Calculated properties

diamond cubic Si in Fd$\bar{3}$m, #227, Fe-Ga pair (Fe$_{\mathrm{i}}$–Ga$_{\mathrm{Si}}$), charge +1, spin 2, about Cs symmetry, nucleus: Si with 4 Si at 2.36 to 2.42 Å and 1 Fe at 2.72 Å, 2.72 Å from the atom with the most spin / r2SCAN on HSE06 geometries / spin density integrated over the atom's Voronoi cell 0.034 electrons